Simulation summary

The (110) surface of γ-CuI (space group F-43m) (14.8 Å film) was studied in PBE (remark: doubtful: it includes the strain energy of another functional's geometry), where its surface energy γ equals 0.12 J/m^2.
Within PBEsol, the lacunar spinel GaV4S8 (001) surface (space group F-43m) (9.8-Å-thick slab) (remark: doubtful: it includes the strain energy of another functional's geometry) is found to have a surface energy γ of 0.48 J/m^2.